First-principles data

| Crystal | Symmetry | Method | Volume [Å³ per atom] |
|---|---|---|---|
| MgZnSe2 | I-42d | DFT-HSE06 | 24.8 |